Calculations on Ag5Zn in P-62m with r2SCAN yield a number of electrons in occupied 4d states per Ag atom of 9.9, a silver 4d band centre (filled states only, Fermi level at zero) of -4.90 eV, a number of electrons in occupied 3d states per Zn atom of 10 and a zinc 3d band centre (filled states only, Fermi level at zero) of -7.62 eV.
With r2SCAN, we obtain for NbZnAl2 in I-4m2 an enthalpy of formation of -0.3 eV atom⁻¹.
With HSE06, we obtain for CaCoAs2O7 in P21/c a computed minimum direct band gap of 4.04 eV.
With r2SCAN+U, we obtain for RbCoPuCl6 in P312 an energy above the hull (EAH) of 41 meV/atom and a density of 3.45 g cm⁻³.
With r2SCAN, we obtain for Hf3ZrAl8 in P3m1 a bare intraband plasma frequency ħω_p of 2.23 eV, a smallest eigenvalue of the unscreened plasma frequency tensor of 2.13 eV, a lowest-energy plasmon of 17.04 eV, a solar absorptance at zero transmittance of 42 %, a visible light transmittance of a 10 nm film of 17 % and a spectral width of the hyperbolic regime of 0.00 eV.
With r2SCAN, we obtain for Zr4GaGe3 in Pm an average atomic basin volume of zirconium from Bader analysis of 15.8 Å³, an average atomic basin volume of gallium from Bader analysis of 20.5 Å³ and an average atomic basin volume of germanium from Bader analysis of 22.4 Å³.
Calculations on Sr5Mg4Al in P4/mmm with r2SCAN yield a volume-normalised absorption cross-section of a small spherical particle in water over 400–700 nm of 34 μm²/μm³ and a volume-normalised absorption cross-section of a small spherical particle in water over 700–1350 nm of 9.1 μm²/μm³.
Calculations on YScO3 in P63cm with r2SCAN + SOC yield a VB spin splitting of 0.00 meV and a conduction-band spin splitting Δc of 0.00 meV.
Calculations on CrFe2Ru in P4/mmm with r2SCAN yield a net magnetization of 0.74 T and a spin polarization of the density of states at the Fermi level of -55 %.
With r2SCAN, we obtain for ScRuGe in P-62m an ε2 at 3 eV excluding the intraband (Drude) term of 21 and an ε2 at 5 eV excluding the intraband (Drude) term of 7.8.
With r2SCAN, we obtain for SmMo2SbO9 in C2/c an avg. Bader charge (Sm) of 2.35 e, an avg. Bader charge (Mo) of 2.75 e, an avg. Bader charge (Sb) of 2.02 e and an avg. Bader charge (O) of -1.10 e.
Calculations on MgMnMo2N4 in P2/c with r2SCAN yield a stiffness coefficient c11 of 592 GPa, a stiffness coefficient c12 of 82.4 GPa, a stiffness coefficient c13 of 82.1 GPa, a stiffness coefficient c22 of 530 GPa, a stiffness coefficient c23 of 155 GPa and a stiffness coefficient c33 of 532 GPa.
Calculations on MgTiIrPt in F-43m with r2SCAN yield an ε2 at 0.5 eV excluding the intraband (Drude) term of 77, an ε2 at 0.75 eV excluding the intraband (Drude) term of 46, an ε2 at 1 eV excluding the intraband (Drude) term of 20, an ε2 at 1.25 eV excluding the intraband (Drude) term of 17, an ε2 at 1.5 eV excluding the intraband (Drude) term of 16 and an ε2 at 2 eV excluding the intraband (Drude) term of 16.
Calculations on C6H18Cl2N2O2Zn in P21 with r2SCAN + SOC yield a VB spin splitting of 0.00 meV and a conduction-band spin splitting Δc of 0.00 meV.
Calculations on Y4AgSe2S in P2/m with r2SCAN yield an atomic volume of 24 Å³ per atom.
With r2SCAN, we obtain for CuReF6 in Cc an electron mass in a direction 8° away from the perpendicular to the b–c plane of 11 m₀, an effective mass of electrons at an angle of 8° to the crystallographic c axis of 30 m₀ and an electron effective mass along b of 46 m₀.